First-principles data

Crystal; Space group; Theory; Electronic DOS at the Fermi energy [per eV per atom]
AlNi4ZnZr2; P-3m1; DFT (r2SCAN); 0.71